Computed values

r²SCAN+rVV10 gives monoclinic (P21/c) HfO2 where V occupies 6.25% of the cation sites and N occupies 3.12% of the anion sites (fully relaxed, single Hf30V2O62N2 SQS) an angle between the a and c axes of the monoclinic cell (β) of 99.3 degrees and a volume per cation of 34.05 Å^3.
ωB97M-V//ωB97X-D3(BJ) predicts that the Fe(CO)2(OH2)⁺ + CO + 2e⁻ channel in electron ionization of gas-phase Fe(CO)3(OH2) (remark: not checked against measurements) has a thermochemical threshold at 0 K of 7.05 eV.